Within r2SCAN, TiMn2 (space group I4/mmm, #139) is found to have a theoretical density of 5.98 g cm⁻³, a formation energy with respect to competing phases of 51 meV atom⁻¹, a cohesive energy of 3.80 eV atom⁻¹ and a N(EF) of 0.91 per eV per atom.
Within r2SCAN+rVV10, Nd3TiSb5 (space group P63/mcm) is found to have a theoretical density of 7.55 g cm⁻³, a formation energy with respect to competing phases of 29 meV atom⁻¹ and a N(EF) of 0.35 per eV per atom.
Within r2SCAN, Pt5Ge (023) (space group C2/m, #12) is found to have a work function Φ of 5.44 eV.
Within r2SCAN, BC3N (0001) (space group P3m1, #156) (alternative slab cut) is found to have a specific surface energy of 0.05 J m-2.
Within diffusion Monte Carlo on cohesion (with LDA's fixed nodes), B6Sb (space group R-3m, #166) is found to have a diffusion Monte Carlo cohesive energy of 5.57 eV atom⁻¹.
Within r2SCAN, In2IrO6 (space group P42/mnm, #136) is found to have a volume per atom of 12.3 Å3/atom.
ScTi3N5 (space group Pbam, #55) was studied in r2SCAN, where its ΔEf equals -1.75 eV atom⁻¹.
LuMn4Si2 (space group P42/mnm, #136) (double counting: fixed, bands: r2scan, kelvin: 600) was studied in r2SCAN+DMFT at 600 K with a fixed double counting, paramagnetic, where its largest single-axis instantaneous local moment from dynamical mean-field theory equals 2.61 μB.